At the rev-vdW-DF2 on r2SCAN+rVV10 geometries level, the reaction Si-H + HF → Si-F + H2 of one molecule with one Si-H bond in amorphous SiN:H containing 20 at.% hydrogen (modeled as Si44N62H26) (one bond (1.47 Å) selected as representative, nearest neighbors of the attacked Si: H 1.47 Å, N 1.74 Å, N 1.75 Å, N 1.77 Å, leaving H bonded to 1 Si) (remark: not checked against measurements; the glass is a bond-switching model) shows a pre-reaction complex (PRC) formation energy from the free gas molecule and the empty glass host of -0.71 eV.